First-principles data

Hf0.5Zr0.5O2:Sc,H (P21/c monoclinic) with 6.25% cation-site Sc and 3.12% anion-site H (stress-free, Hf15Zr15Sc2O62H2 SQS supercell, one configuration) was studied in r2SCAN+rVV10, where its mean Bader charge on Sc atoms equals 2.11 e, its mean Bader charge on Hf atoms equals 2.72 e, its mean Bader charge on Zr atoms equals 2.68 e, its mean Bader charge on O atoms equals -1.35 e and its mean Bader charge on H atoms equals -0.63 e.
Within r2SCAN+rVV10, polar orthorhombic (Pca21) Hf0.5Zr0.5O2 with Sc on 12.5% of the cation sites and compensating vacancies on 3.12% of the O sites (clamped to the polar phase's (111) plane at 0% biaxial strain, in its own lowest orientation, one quasi-random Hf14Zr14Sc4O62 cell) is found to have a mean Bader charge on Sc atoms of 2.12 e, a mean Bader charge on Hf atoms of 2.73 e, a mean Bader charge on Zr atoms of 2.68 e and a mean Bader charge on O atoms of -1.36 e.